When ZrHf₃O₈ (P4̄m2) is calculated with PBE, the computed widest gap near the Fermi level is 4.319 eV and the computed gap between filled and empty levels is 4.319 eV.